Calculated properties

Formula & Symmetry & Theory & Remark & Result \\
\hline
Na2CaCd2Te4 & C2/m & r2SCAN meta-GGA & - & density 4.639 g/cm³; mean distance to the nearest neighbour 2.926 Å; lattice constant a 17.24 Å; lattice constant b 4.478 Å; lattice constant c 8.776 Å; β of the conventional cell 119.8 ° \\
AsO10PTa2 & P-4m2, tetragonal & r2SCAN meta-GGA & doubtful & hole mass (harmonic mean over directions) 1.918 m_e \\
Fe3P2Ti2 & R3m, rhombohedral & HSE06 hybrid DFT & - & volume 12 Å³ per atom \\
O4Zn2Zr & Imma, orthorhombic & HISS & - & calculated smallest direct gap 5.257 eV \\